Simulation summary

When Ag4MoO4 in I-4 is calculated with r2SCAN meta-GGA, the net magnetic moment is 0.00 μB per atom.

When Cd2GaNbO6 in P2_1/c is calculated with r2SCANh, the net magnetic moment is 0.00 μB per atom.

When LiSc2Ni2CuSn2 in R3m is calculated with r2SCAN meta-GGA, the net magnetic moment is 0.00 μB per atom.

We ran r2SCAN meta-GGA on Hg3V2O6 in C2/m and found that its net magnetic moment is 0.00 μB per atom.

We ran r2SCANh on Na2BiTi2TaO3F12 in Cc and found that its net magnetic moment is 0.00 μB per atom.

We ran HSE06 hybrid DFT on ordered AlAs0.2P0.8 in I-4 and found that its net magnetic moment is 0.00 μB per atom.

When TiSi39C40 in Pmm2 is calculated with HSE06 hybrid DFT, the net magnetic moment is 0.00 μB per atom.

We ran r2SCANh on chalcopyrite CaGeN2 and found that its net magnetic moment is 0.00 μB per atom.